DFT results

Formula; System; Method; Net spin on the atom (in its Voronoi cell) [electrons]
monoclinic HfO2; defect pair of Ca at the Hf position and a Cu interstitial (Ca_{Hf}–Cu_{i}), charge +2, spin 1/2, about C1 symmetry, nucleus: Hf with 7 O at 2.04 to 2.23 Å, 2.1 Å from the atom with the most spin; PBEsol on HSE06 geometries; -0.005